Computed values

compound  symmetry  system  functional  remark  work function Φ [eV]  observed
L12 LaPb3(111) surface  -  8.6 Å thick film  PBE  -  3.7  -
CoAg  R-3m  (11-20) surface, 8.0 Å film  PBEsol  -  4.3  -
rhombohedral Zr2CN(10-10) surface  R-3m, no. 166  5.7 Å thick film  PBEsol  -  3.8  -
cubic GdN (gadolinium nitride)  Fm-3m, no. 225  (110) facet, 8.7 Å thick film  PBEsol  -  2.4  -
half-Heusler MnPtSb(110) surface  -  4.4 Å thick film  PBE  -  4.4  -
Mo2Cr  I4/mmm  (110) surface, 10.9 Å film  r2SCAN  doubtful  4.5  -
trigonal Hf2TiC3 (hafnium titanium carbide)  P-3m1, no. 164  (10-10) facet, 11.1 Å thick film  PBE  -  3.6  -
C40 TaSi2(0001) surface  -  10.9 Å thick film  LDA  -  4.4  TaSi2 (P6222): work function 4.71 eV (298 K)
orthorhombic ZrTiSi4 (zirconium titanium silicide)  F222, no. 22  (110) facet, 8.6 Å thick film  PBE  -  4.0  -
cubic Ag(111) surface  Fm-3m, no. 225  21.5 Å thick film  LDA  -  4.8  work function 4.6 eV (single crystal, (111) face, UPS secondary electron cutoff)
orthorhombic HfTa2Si6 (hafnium tantalum silicide)  C222, no. 21  (001) facet, 13.3 Å thick film  r2SCAN  -  4.2  -
orthorhombic Ir2Se3 (iridium selenide)  Pbcn, no. 60  (010) facet, 9.5 Å thick film  LAK  -  5.1  -
MAX-phase Ti2AlN(11-20) surface  -  6.0 Å thick film  PBE  -  3.3  -
orthorhombic intermetallic CoNiCu(010) surface  Imm2, no. 44  8.8 Å thick film  PBEsol  -  4.9  -
orthorhombic PdNiGe2 (palladium nickel germanide)  Pmn21, no. 31  (100) facet, 5.3 Å thick film  PBEsol  -  4.5  -
TaN (tantalum nitride)  -  slab cut parallel to the (10-10) plane, t ≈ 8 Å, outermost Ta atoms replaced with V  PBE  -  3.8  -